Simulation summary

crystal; symmetry; case; functional; remark; result
Si3N4-covered Si(001); -; "Si atom (bonded to 2 N at 1.65 to 1.77 Å and 2 Si at 2.38 to 2.40 Å; 1.6 Å from the defect's centre; 1.0 Å into the Si from the interface) at an N dangling bond (backed by two Si) (charge -1; 0.3 Å into the amorphous Si3N4 from the interface) in a stack"; HSE06; one small model of the interface; q_Si (IAO, ground state) 0.93 e
clean AlN(10-10) slab; -; C atom (bonded to 2 C and N) of intact adsorbed aniline, θ = 1.08 nm⁻²; r2SCAN+rVV10; -; "shortest C-C bond distance 1.39 Å; longest C-C bond distance 1.40 Å; r(C-N) 1.43 Å; vertical offset Δz from the highest non-H atom of the pre-adsorption surface 2.4 Å"
bare W(110) slab; -; "bis(cyclopentadienyl)dimethylhafnium adsorbed on a full inhibitor layer of (dimethylamino)trimethylsilane (bound by SiMe3(NMe2) → SiC5H14N* + ½ H2; 2.0 per nm²), less one molecule per cell,, A = 1.48 nm² per cell"; optB88-vdW//r2SCAN+rVV10; not checked against measurements; ΔE_ads for the molecularly adsorbed state (negative = stable) -1.55 eV
cubic zinc-blende AlN with 12.5% of the cations substituted by Zn and 12.5% by Zr; -; 0 GPa, Al36Zn6Zr6N48 quasirandom supercell, single configuration; r2SCAN+rVV10; not checked against measurements; energy difference from the wurtzite phase, E − E_wurtzite 31.5 meV per formula unit
CoCp(CO)2 adsorbed on bare Si(100), with buckled dimers (p(2×2)); -; not dissociated, surface concentration 0.85E14 cm-2; r2SCAN+rVV10; partly dissociated, with a bond stretched by over 18%; "shortest Co(adsorbate)-Si(surface) bond length 2.32 Å; shortest C(adsorbate)-Si(surface) bond length 1.91 Å; maximum change in Co–C bond length upon adsorption 0.605 Å; largest Δr(C–C) upon adsorption 0.103 Å; maximum change in C–H bond length upon adsorption 0.025 Å"
gas-phase dissociative electron attachment e⁻ + TiEtCl3 → TiEtCl2 + Cl⁻; -; -; B2GP-PLYP-D3(BJ)//ωB97X-D3(BJ); not checked against measurements; reaction threshold energy from thermochemistry at 0 K 0.88 eV
amorphous 2:2:1 indium-gallium-zinc oxide; -; O atom (neighbours Zn at 1.95 Å (which has 4 O), In at 2.11 Å (5 O), In at 2.16 Å (6 O), In at 2.24 Å (6 O)), defect-free quenched configuration #3, spectral broadening 1 eV, measured ZnO peak used as the energy calibration standard; r2SCAN with half a core hole; "not checked against measurements; a learned potential made the glass"; "σ_peak (O K-edge absorption, 1st of 4 peaks) 1.06 Mb; σ_peak (O K-edge, 2nd of 4 peaks) 1.03 Mb; σ_abs at the 3rd of 4 O K-edge peaks 0.92 Mb; σ_abs at the 4th of 4 O K-edge maxima 0.52 Mb"
amorphous SiO2 with 4.1×10¹⁴ OH/cm²; -; "reaction [C5H9O2]* + MoO2Cl2 → Cl* + [C5H9O2]MoO2Cl at a full inhibitor layer of pivalic acid (bound by tBuCOOH + OH* → C5H9O2* + H2O; 2.8 per nm²), A = 1.45 nm² per cell"; r2SCAN+rVV10; "one patch of a glass that a learned potential made; the slab has a lower form"; "QTAIM charge of the reacting Si atom at the transition state 3.28 e; QTAIM charge of the reacting O atom at the transition state -1.28 e; QTAIM charge of the reacting Mo atom at the transition state 2.63 e; QTAIM charge of the reacting Cl atom at the transition state -0.70 e"
zinc-blende SiC; -; W_Si; HSE06; -; luminescence band width at 300 K for capture of a hole by the defect with charge +1 0.43 eV
low-density amorphous InGaZnO4 (5.24 g/cm³); -; "Ga atom (bonded to 4 O; 3.87 Å from the defect) at an O vacancy holding one H (charge +1; as H on metal; the missing O was bonded to 2 Ga and 1 Zn; nearest metals Ga at 1.8 Å, Ga at 2.1 Å, Zn at 2.7 Å, In at 3.6 Å and In at 3.9 Å)"; HSE06 on r2SCAN geometries; "such values missed their lab check; a learned potential made the glass; the sign means little, as η is near 1"; quadrupole interaction constant C_Q of the ⁷¹Ga nucleus 17.5 MHz
bare Ru(0001); -; C atom (bonded to 4 C) of intact adsorbed tBuCOOH, coverage 0.99 per nm²; PBEsol ΔSCF on r2SCAN+rVV10 geometries; "its lab check passed, but had no case like this; the hole is probably overscreened in this small cell; a charge-transfer final state, so the main line may lie higher"; C 1s BE (vs. E_F, one-point calibration to experiment) 285.82 eV
monoclinic HfO2; P2_1/c; Mg_Hf, total magnetic moment 1 μB for q = +1 and 0 μB for q = 0; r²SCAN; "the same atoms are lower as another defect; the host also self-traps holes; such energies were too low in their lab check"; vertical hole photoionization energy of the defect in charge state +1 1.28 eV
reaction Si(CH3)2(N(C(CH3)(NCH3))(CH3))* → Me-amd* + Si(CH3)2* on Cu(111); -; Me-amd: N,N'-dimethylacetamidinate; r2SCAN+rVV10//rev-vdW-DF2; not checked against measurements; reaction energy with each species adsorbed separately 0.50 eV
Σ21 (111) twist grain boundary in diamond-cubic Ge; -; -; r²SCAN; -; maximum interstitial hole radius (hole center to nearest nucleus) 2.79 Å
decomposition of surface-bound SiH3Br to surface-bound SiH2Br and hydrogen adatom on Mo(110); -; -; harmonic transition-state theory on RPBE//rev-vdW-DF2; "it probably has a faster way to split; no saddle was found on the path"; "lg(k_fwd/s⁻¹) at 200 °C 13.0; lg(k_fwd/s⁻¹) at 300 °C 13.1; lg(k_fwd/s⁻¹) at 400 °C 13.1; log10 of the reverse rate constant in s⁻¹ at 300 °C, per site at unit coverages 9.6; log10 of the reactive sticking coefficient at 300 °C 0.0"
the reactant complex of the gas-phase reaction MoO2Br2 + SiH3NHSiH3 → MoO(N(SiH3)2)(OH)Br2; -; "singlet; second reactant: a molecular model of an imide bridge; surface modeled: silicon nitride"; ωB97M-V//ωB97X-D3(BJ); not checked against measurements; ΔH(298 K) relative to separated reactants -35.7 kJ/mol